DFT results

## Ni4GeSi3 (R3)
DFT (LDA) results
density: 7.198 g/cm³
mean distance to the nearest neighbour: 2.345 Å
lattice constant a: 6.319 Å
lattice constant c: 7.838 Å
mean distance from the Ni site to its 13 nearest neighbours: 2.570 Å

## ordered PbSi1.5Ge0.5C2 (R3m, no. 160)
DFT-r2SCAN results
computed band gap: 0.0 eV

## ordered Hf0.5Ti0.5Si (Pmc2_1, no. 26), +3% biaxial strain in the (001) plane
DFT (LDA) results
density of states within about 0.4 eV of the Fermi level: 0.360 states/eV per atom
energy relative to the unstrained cell: 24.18 meV/atom
mean in-plane stress, positive in tension: 8.151 GPa

## Fe2PdPt (P3m1, no. 156)
DFT-PBEsol results
magnetic moment: 1.6 μB per atom

## YCr5Fe7 (Imm2), -2% biaxial strain in the (001) plane
DFT-PBEsol results
density of states within about 0.4 eV of the Fermi level: 1.210 states/eV per atom
spin polarisation near the Fermi level: -5.04 %
largest spin moment on one atom: 1.478 μB
energy relative to the unstrained cell: 12.41 meV/atom
mean in-plane stress, positive in tension: -8.481 GPa

## wurtzite AlP (P63mc)
PET-MAD-S 1.6 (machine-learned potential) results
elastic constant C44: 39.79 GPa

## tin nitride (P31c, no. 159)
PET-OMat-S (machine-learned potential) results
bulk modulus: 122 GPa
measured: Sn3N4 (γ, spinel, Fd-3m): bulk modulus = 149 GPa (equation of state)

## LaGdH6 (R-3m, no. 166)
PET-OMat-S (machine-learned potential) results
formation energy: -0.6 eV per atom